{"formula": "WTaS2Te2", "sg": "Cm", "xc": "PET-OMAD-S (machine-learned potential)", "remark": "doubtful: it includes the strain energy of another functional's geometry", "energy of formation [eV per atom]": -0.6}
{"formula": "ZnCdSe2", "sg": "P3m1", "case": "(11-20) slab, 8.1 Å thick", "xc": "r²SCAN+D4", "electron affinity [eV]": 3.7}
{"formula": "CdZnTe2", "sg": "P3m1", "case": "In substituting for Cd (site 1 of 2), 1 in 8", "xc": "AM05", "remark": "doubtful", "net spin moment of the cell [μB]": 0.462, "largest spin moment on one atom [μB]": 0.115}
{"formula": "alpha-quartz silicon(IV) oxide", "case": "boron atom occupying a silicon lattice site, sublattice concentration 1/9", "xc": "DFT (PBEsol)", "lattice constant a [Å]": 4.875, "lattice constant c [Å]": 5.370, "mean distance from the doped site to its 4 nearest neighbours [Å]": 1.465, "change in volume per atom [%]": -3.727}
{"formula": "HgCuLiI4", "sg": "P222", "xc": "PBE+D3(BJ)", "bulk modulus [GPa]": 20}
{"formula": "AlCuTi2", "sg": "Pmmm", "case": "neutral titanium-on-aluminum antisite, periodic cell with 32 atoms", "xc": "DFT (PBEsol)", "mean outward shift of the defect site's first shell of neighbours [Å]": 0.006, "largest shift of a host atom [Å]": 0.039}
{"formula": "1T-tantalum disulphide", "sg": "P-3m1", "case": "bismuth atom occupying a tantalum lattice site, Bi doping level: 25%", "xc": "DFT (r2SCAN)", "density of states within about 0.4 eV of the Fermi level [states/eV per atom]": 0.330}
{"formula": "TmRbS2", "sg": "R-3m", "case": "neutral thulium monovacancy, periodic cell with 28 atoms", "xc": "DFT (PBEsol)", "mean outward shift of the defect site's first shell of neighbours [Å]": 0.236, "largest shift of a host atom [Å]": 0.259}